| crystal | symmetry | method | remark | ω_max(Γ) [cm⁻¹] |
|---|---|---|---|---|
| W3Mo2Ni | Amm2 | EAM (force field) | without LO-TO splitting | 252 |